Computed values

r2SCAN meta-GGA run on 4H-SiC in P63mc, Y on C's site, 4H polytype, quasi-cubic (k) C site, charge +3, Y relaxed off the site, like an interstitial beside a vacancy finished: distance r(Y–Si) to the 3rd–4th nearest Si (counting atoms neighbouring Y or its initial position) = 2.75 angstrom, Y–Si bond-stretching force constant (3rd to 4th closest Si atoms among the neighbours of Y and of its original site) = 6.5 eV/Å²